Calculated properties

According to ωB97M-V//ωB97X-D3(BJ), the gas-phase ion-pair formation e⁻ + Cr(C6H6)(CO)2 → Cr(C6H6)(CO)⁻ + CO⁺ + e⁻ (remark: not checked against measurements; a ground state's spin is unsure; spin-contaminated) has an E$_{th}$ (thermochemical, 0 K) of 15.34 eV.
At the rev-vdW-DF2 level, the reaction Ta(N(CH3)2)5(NH3)* → Ta(HN(CH3)2)(N(CH3)2)4(NH2)* on N-terminated ε-TaN(10-11) (remark: this method missed its lab check; further bonds break past the saddle) shows an activation energy from the adsorbed reactant of 0.40 eV.